DFT results

Q: What does r²SCAN on HSE06 geometries give for H_i-V_Si in quartz (SiO2) (P3_221) (charge -2, spin 1/2, about C1 symmetry, nucleus: O with 2 Si at 1.58 to 1.87 Å, 2.3 Å from the atom with the most spin)?
A: The quadrupole coupling eQVzz/h of ¹⁷O is -5.42 MHz and the net spin on the atom (in its Voronoi cell) is 0.083 electrons.

Task: estimate the r²SCAN on HSE06 geometries result for Co on Hf's site in monoclinic HfO2 (P21/c) (charge -2, spin 3/2, about C1 symmetry, nucleus: O with 2 Hf at 1.97 to 2.06 Å and 1 Co at 2.06 Å, 2.06 Å from the atom with the most spin).
Answer: quadrupole coupling eQVzz/h of ¹⁷O 0.59 MHz and net spin on the atom (in its Voronoi cell) 0.051 electrons

Q: What does r²SCAN on HSE06 geometries give for the Cu_Al defect in corundum (Al2O3) (charge -1, spin 1/2, about C1 symmetry, nucleus: O with 4 Al at 1.84 to 2.01 Å, 4.18 Å from the atom with the most spin)?
A: The quadrupole coupling eQVzz/h of ¹⁷O is 2.22 MHz and the net spin on the atom (in its Voronoi cell) is 0.005 electrons.